First-principles data

[r2SCAN+rVV10] Si27C18O45H54 supercell representing low-k OSG (SiCOH) with 2 terminal methyls per 3 Si, one CH4 molecule, solute at rest in its lowest-energy site in one amorphous cell, centred 1.04 Å from the nearest atom of the solute-free host, minimum solute–host separation r(H–H) = 2.46 Å (remark: the glass is a bond-switching model): molecular Bader charge = 0.01 e, maximum bond length in the molecule = 1.092 Å, max. atomic displ. (host atoms) = 2.15 Å, distortion energy of the glass matrix = 0.06 eV, residual strain energy E_strain after removing the gas = 0.04 eV
[r2SCAN+rVV10] amorphous SiO2, one NH3 molecule, at one cell's bottleneck, in a ring of 10 Si and 10 O atoms, centred 2.48 Å from the nearest atom of the undisturbed glass, closest contact H to O 2.11 Å, at the transition state (remark: a learned potential made the glass; a lower path may be missing): molecular Bader charge = 0.04 e, maximum bond length in the molecule = 1.019 Å, max. atomic displ. (host atoms) = 0.35 Å, distortion energy of the glass matrix = 0.46 eV